Al2TaC2 (space group Immm)
functional: WC
DOS near E_F (about ±0.2 eV): 0.426 states/eV per atom

AlSiO3 (space group P-31m), +0.5% biaxial strain in the (0001) plane
functional: vdW-DF2
CBM effective mass: 0.47 m_e

tetragonal Hg2GeSiP4 (space group I-4)
functional: DFT (r2SCAN)
directional harmonic mean hole mass ⟨1/m_h*⟩⁻¹: 0.184 m_e

tetragonal Pb4Hf3O10 (space group I4/mmm)
functional: MACE-MPA-0 (machine-learned potential)
V/N: 15.0 Å^3/atom